DFT results

Compound; Symmetry; Functional; Remark; ΔHf [eV per atom]
trigonal MgCd3Zn4Se8; #156; PBE; -; -0.72
triclinic KLi3PbO4; #2; r²SCAN+rVV10; -; -1.72
hexagonal Pt6SiGe2; #174; LDA; doubtful: it includes the strain energy of another functional's geometry; -0.42
orthorhombic KNaLa2Ti4O12; #44; PBE; -; -3.06